Calculated properties

- Co/Si-terminated CoSi$_{2}$(110) slab with Nb substituted for one of its top-layer Si atoms: rev-vdW-DF2 height of Nb above the clean surface's top atoms 0.20 Å, displacement of Nb from the lattice site 0.25 Å, distance from Nb to the nearest Co 2.38 Å, distance from Nb to the nearest Si 2.66 Å, Bader charge of Nb 1.03 e, largest displacement of a host atom 0.12 Å
- Nb_Ni in NiSi(010) (Ni/Si-terminated, site depth 5.0 Å), cell edges b₀ < a₀ < c₀: rev-vdW-DF2 height of Nb above the clean surface's top atoms -4.87 Å, displacement of Nb from the lattice site 0.28 Å, distance from Nb to the nearest Si 2.44 Å, distance from Nb to the nearest Ni 2.65 Å, Bader charge of Nb 0.74 e, largest displacement of a host atom 0.34 Å